Computed values

Within HSE06 on r²SCAN geometries, bulk BP (F-43m) in which Be substitutes for 6.25% of the B (N_Be = 2.7×10²¹ cm⁻³) (periodic array of neutral dopants, at the undoped r2SCAN lattice, no spin-orbit coupling) (remark: this method missed its lab check) is found to have a theoretical change in the band gap (undoped host with as many holes in jellium) of -0.044 eV, an optical effective mass (undoped host with as many holes in jellium) of 0.434 m_e and a unscreened plasma energy (undoped host with as many holes in jellium) of 2.92 eV. Within TASK on r²SCAN geometries, GaN (P63mc) with Hf on 6.25% of the Ga sites (2.7×10²¹ cm⁻³) (periodic array of neutral dopants, at the undoped r2SCAN lattice, no spin-orbit coupling) (remark: the same calculation in HSE06 missed its lab check) is found to have a theoretical change in the band gap (undoped host with as many electrons in jellium) of -0.101 eV, a rise of the absorption edge (undoped host with as many electrons in jellium) of 2.148 eV, an optical effective mass (undoped host with as many electrons in jellium) of 0.601 m_e and a unscreened plasma energy (undoped host with as many electrons in jellium) of 2.51 eV. In₂O₃ (cubic, Ia-3) with 4.17% I occupancy of the O sublattice (1.9×10²¹ cm⁻³) (periodic array of neutral dopants, at the undoped r2SCAN lattice, no spin-orbit coupling) was studied in HSE06 on r²SCAN geometries (remark: this method missed its lab check), where its theoretical change in the band gap (undoped host with as many electrons in jellium) equals -0.203 eV, its rise of the absorption edge (undoped host with as many electrons in jellium) equals 1.597 eV, its optical effective mass (undoped host with as many electrons in jellium) equals 0.428 m_e and its unscreened plasma energy (undoped host with as many electrons in jellium) equals 2.48 eV. P63mc InN containing 2.0×10²¹ cm⁻³ of Si_In substitutional defects (6.25% of In sites) (periodic array of neutral dopants, at the undoped r2SCAN lattice, no spin-orbit coupling) was studied in LAK on r²SCAN geometries (remark: the same calculation in HSE06 missed its lab check), where its theoretical change in the band gap (undoped host with as many electrons in jellium) equals -0.041 eV, its rise of the absorption edge (undoped host with as many electrons in jellium) equals 2.250 eV, its optical effective mass (undoped host with as many electrons in jellium) equals 0.556 m_e and its unscreened plasma energy (undoped host with as many electrons in jellium) equals 2.23 eV. GaAlAs2 (P-4m2) with Cd on 6.25% of the Ga sites (6.8×10²⁰ cm⁻³) (ordered alloy, periodic array of neutral dopants, at the undoped r2SCAN lattice, no spin-orbit coupling) was studied in TASK on r²SCAN geometries (remark: the same calculation in HSE06 missed its lab check), where its theoretical change in the band gap (undoped host with as many holes in jellium) equals 0.015 eV, its optical effective mass (undoped host with as many holes in jellium) equals 0.481 m_e and its unscreened plasma energy (undoped host with as many holes in jellium) equals 1.40 eV. B-substituted InGaZnO₄ (R3m, 11.1% of the Zn sublattice, 1.4×10²¹ cm⁻³) (crystal with Ga and Zn in separate layers, periodic array of neutral dopants, at the undoped r2SCAN lattice, site symmetry m, no spin-orbit coupling) was studied in r2SCAN meta-GGA (remark: the same calculation in HSE06 missed its lab check; another form is close in energy, and other methods may prefer it), where its theoretical change in the band gap (undoped host with as many electrons in jellium) equals -0.002 eV, its rise of the absorption edge (undoped host with as many electrons in jellium) equals 1.355 eV, its optical effective mass (undoped host with as many electrons in jellium) equals 0.465 m_e and its unscreened plasma energy (undoped host with as many electrons in jellium) equals 2.01 eV. Within r2SCAN meta-GGA, cubic BN (F-43m) containing 1.3×10²¹ cm⁻³ substitutional Sn on B sites (1.56% site fraction) (periodic array of neutral dopants, at the undoped r2SCAN lattice, no spin-orbit coupling) (remark: the same calculation in HSE06 missed its lab check) is found to have a theoretical change in the band gap (undoped host with as many electrons in jellium) of -0.011 eV, an optical effective mass (undoped host with as many electrons in jellium) of 0.417 m_e and a unscreened plasma energy (undoped host with as many electrons in jellium) of 2.10 eV. Within r2SCAN meta-GGA, β-Ga₂O₃ (space group C2/m) doped with 3.2×10²¹ cm⁻³ I (5.56% substitution on the O sublattice) (periodic array of neutral dopants, site beside 3 Ga (1 of them tetrahedral), at the undoped r2SCAN lattice, no spin-orbit coupling) (remark: the same calculation in HSE06 missed its lab check) is found to have a theoretical change in the band gap (undoped host with as many electrons in jellium) of -0.043 eV, a rise of the absorption edge (undoped host with as many electrons in jellium) of 1.880 eV, an optical effective mass (undoped host with as many electrons in jellium) of 0.591 m_e and a unscreened plasma energy (undoped host with as many electrons in jellium) of 2.72 eV. Within LAK on r²SCAN geometries, α-Ga₂O₃ (R-3c) with 1.04 % of the O atoms substituted by H, i.e. 6.5×10²⁰ H per cm³ (periodic array of neutral dopants, at the undoped r2SCAN lattice, no spin-orbit coupling) (remark: the same calculation in HSE06 missed its lab check) is found to have a theoretical change in the band gap (undoped host with as many electrons in jellium) of -0.006 eV, an optical effective mass (undoped host with as many electrons in jellium) of 0.376 m_e and a unscreened plasma energy (undoped host with as many electrons in jellium) of 1.54 eV. Within r2SCAN meta-GGA, the R3m phase of InGaZnO₄ with tin impurities occupying 4% of the zinc lattice sites (4.9×10²⁰ per cm³) (crystal with Ga and Zn in separate layers, periodic array of neutral dopants, at the undoped r2SCAN lattice, no spin-orbit coupling) (remark: the same calculation in HSE06 missed its lab check) is found to have a theoretical change in the band gap (undoped host with as many electrons in jellium) of -0.002 eV, a rise of the absorption edge (undoped host with as many electrons in jellium) of 1.145 eV, an optical effective mass (undoped host with as many electrons in jellium) of 0.413 m_e and a unscreened plasma energy (undoped host with as many electrons in jellium) of 1.81 eV. GaSb (F-43m) with Ge on 6.25% of the Sb sites (1.1×10²¹ cm⁻³) (periodic array of neutral dopants, at the undoped r2SCAN+rVV10 lattice, no spin-orbit coupling) was studied in LAK on r²SCAN geometries (remark: the same calculation in HSE06 missed its lab check), where its theoretical change in the band gap (undoped host with as many holes in jellium) equals -0.010 eV, its rise of the absorption edge (undoped host with as many holes in jellium) equals 0.694 eV, its optical effective mass (undoped host with as many holes in jellium) equals 0.356 m_e and its unscreened plasma energy (undoped host with as many holes in jellium) equals 2.06 eV. Within TASK on r²SCAN geometries, 3C-SiC (F-43m) with O on 3.12% of the C sites (1.5×10²¹ cm⁻³) (periodic array of neutral dopants, at the undoped r2SCAN lattice, site symmetry 3m, no spin-orbit coupling) (remark: the same calculation in HSE06 missed its lab check; another form is close in energy, and other methods may prefer it) is found to have a theoretical change in the band gap (undoped host with as many electrons in jellium) of -0.087 eV, an optical effective mass (undoped host with as many electrons in jellium) of 0.382 m_e and a unscreened plasma energy (undoped host with as many electrons in jellium) of 3.30 eV.